Calculated properties

## Ti$_{5}$Cd$_{3}$ (space group Cmmm)
r2SCAN meta-GGA results
density: 6.615 g/cm³
mean distance to the nearest neighbour: 2.902 Å
lattice constant a: 8.331 Å
lattice constant b: 8.370 Å
lattice constant c: 4.152 Å
mean distance from the Cd site to its 12 nearest neighbours: 2.954 Å

## Al3In3N3P2As (space group P1)
r2SCAN meta-GGA results
density: 4.792 g/cm³
mean distance to the nearest neighbour: 2.098 Å
lattice constant a: 6.379 Å
lattice constant b: 7.388 Å
lattice constant c: 8.888 Å